gaseous W(CO)2(PH3), name: dicarbonyl(phosphine)tungsten / ωB97M-V//ωB97X-D3(BJ) / tungsten 5d content of the orbital vacated by vertical electron removal 72 % / oxygen 2p content of the orbital vacated by vertical electron removal 12 % / carbon 2p content of the orbital vacated by vertical electron removal 7 % / hydrogen 1s content of the orbital vacated by vertical electron removal 6 % / hole-orbital RMS radius (vertical ionisation) 1.8 Å
gaseous WF2(OH), name: difluoro(hydroxo)tungsten / ωB97M-V//ωB97X-D3(BJ) (remark: a ground state's spin is unsure) / tungsten 5d content of the orbital vacated by vertical electron removal 81 % / fluorine 2p content of the orbital vacated by vertical electron removal 16 % / hole-orbital RMS radius (vertical ionisation) 1.3 Å